Computed values

r2SCAN meta-GGA gives a regular C-C bond with an added S atom near the SiO2/polar-face 4H-SiC interface (model 4) (1.1 Å into the 4H-SiC from interface 1, the Si face, (0001), of 4H-SiC against SiO2) (remark: one site in one model; one charge is only metastable; the same calculation in HSE06 missed its lab check) a -1/-2 trap level above the valence band edge of 4H-SiC of 3.10 eV.